Computed values

compound & symmetry & system & method & remark & result \\
\hline
Cs2O2 & Immm & S on O's site, in the growth that favours it most & r²SCAN+rVV10 with HSE06 band edges & further charges may be stable & energy of formation for net charge 0 with the electron chemical potential at the VBM 6.17 eV \\
Al2CuAgSe4 & #121 & Cu-on-Ag antisite defect (CuAg), Δμ at the growth limit of lowest defect ΔH_f & r²SCAN with HSE06 band edges & - & energy of formation for net charge 0 with the electron chemical potential at the VBM -0.10 eV \\
arsenopyrite-type RuSbTe & P21/c & I on Te's site, in the growth that favours it most & r²SCAN with HSE06 band edges & - & energy of formation for net charge +1 with the electron chemical potential at the VBM 0.96 eV \\
LaHPo & P-6m2 & V on La's site, in the growth that favours it most & r²SCAN with HSE06 band edges & - & energy of formation for net charge +3 with the electron chemical potential at the VBM 2.42 eV; energy of formation for net charge +2 with the electron chemical potential at the VBM 2.00 eV; energy of formation for net charge +1 with the electron chemical potential at the VBM 1.76 eV; energy of formation for net charge 0 with the electron chemical potential at the VBM 3.41 eV; energy of formation for net charge -1 with the electron chemical potential at the VBM 4.70 eV; energy of formation for net charge -2 with the electron chemical potential at the VBM 7.09 eV \\